DFT results

Formula, Symmetry, Theory, Remark, Result
tetragonal Ca2La4Sn2PN, I4/mmm, SevenNet-l3i5 (machine-learned potential), -, mean atomic volume 29.3 A^3/atom
rhombohedral Y2Zr3Zn2, R3m, HISS, "doubtful: the average over energy may be far from the value at the Fermi level itself, and can even change the other way", DOS within ~0.2 eV of E_F 0.340 states/eV per atom